Formula & measured & Method & Density [g/cm³] \\
\hline
hexagonal Rb2MnF6 & density = 3.98 g/cm³ (hexagonal, K2MnF6 type, X-ray density) & r2SCAN+U+rVV10 & 4.04 \\